Computed values

Calculations on HfV2N in P4/nmm with r²SCAN yield a magnetization M of 0.00 Bohr magnetons per atom. With r²SCAN, we obtain for CsBaBr3 in Cmcm a magnetization M of 0.00 Bohr magnetons per atom.